When a β-Si₃N₄(0001) slab functionalized with F (6.0 nm⁻²) and NH (6.0 nm⁻²), with HF subsequently adsorbed at 4.0 nm⁻² (1.50 nm² cell) is calculated with r2SCAN+rVV10 (remark: a rebuilt layer, which a real surface needn't reach; from a provisional projection), the mean N–Si back-bond ICOHP on the unmodified surface (bonds that stay intact, surface N later lifted and bonded to 1 added H) is -8.79 eV and the ⟨ICOHP⟩ of intact N–Si back bonds after modification (lifted surface N carrying 1 added H) is -9.45 eV.

When an α-quartz SiO₂(0001) slab with 3.5 HF adsorbed per nm² of its initially bare, Si–O–Si-bridged face (1.44 nm² cell) is calculated with r2SCAN+rVV10 (remark: a rebuilt layer, which a real surface needn't reach; from a provisional projection), the ICOHP_avg,before of retained O–Si back bonds for surface O that ends up bonded to 1 added H is -9.07 eV and the avg. ICOHP (O–Si back bonds, intact), after modification, surface O bound to 1 added H is -9.49 eV.

When the clean p(2×2)-reconstructed Si(100) surface with asymmetric (buckled) dimers after uptake of 8.5 Cl atoms/nm² (1.18 nm² cell) is calculated with r2SCAN+rVV10 (remark: a rebuilt layer, which a real surface needn't reach; from a provisional projection), the pre-modification mean ICOHP of the Si-Si back bonds that survive, at surface Si that becomes bonded to 1 added Cl is -5.62 eV and the average back-bond ICOHP to Si after surface modification (unbroken bonds, surface Si with 1 added Cl) is -5.16 eV.